Calculated properties

## monoclinic zirconium(IV) oxide (space group P2<sub>1</sub>/c), Sc substituting for Zr, charge +1, spin 1, about C1 symmetry, nucleus: Zr with 7 O at 2.06 to 2.25 Å, 2.19 Å from the atom with the most spin
r2SCAN on HSE06 geometries results
remark: a lower, rearranged state exists
⁹¹Zr quadrupole coupling constant C<sub>Q</sub>: -23.6 MHz
Voronoi atomic spin population ρ: -0.014 electrons